PBE run on Ge2N2O (space group Cmc21), (010) surface, 11.7 Å film finished: mean distance to the closest neighbouring atom = 1.804 Å, film thickness (nucleus to nucleus) = 10.34 Å, minimum distance between any two atoms = 1.750 Å
PBEsol run on In2GaSb3 (space group P3m1), (11-20) surface, 9.0 Å film finished: E_vac − E_VBM = 4.59 eV
r2SCAN run on titanium niobium boride TiNbB4 (space group P6/mmm), neutral point defect C_i, cell size N_atoms = 24 finished: maximum change in position of a host atom = 0.163 Å
PBEsol run on AlGa2As3 (space group Cm), neutral Ga vacancy, 36-atom cell (remark: doubtful: it relaxed to a cell whose proportions differ from the given one's by over 8%) finished: total magnetic moment per cell = 0.117 μ_B, max. atomic spin moment m_s = 0.015 μ_B
PBE run on SnGe2SiO8 (space group Pmmm) finished: electron effective mass m* = 0.22 m0
rev-vdW-DF2 run on W9Ge6Si10Sb2 (space group Cm), middle dopant–dopant configuration finished: density of states within about 0.4 eV of the Fermi energy = 0.254 states/eV per atom
PBE+D3(BJ) run on Ga2TeSe (space group R3m), sheet, 3 layers finished: cleavage energy = 0.34 J/m²
PBE run on germanium(IV) nitride (space group I-43d), point defect C_N, substitution level 1/16 finished: unit-cell edge length a = 6.922 Å, average nearest-neighbor distance at the 3-coordinate dopant site = 1.926 Å, relative change in volume per atom = 1.078 %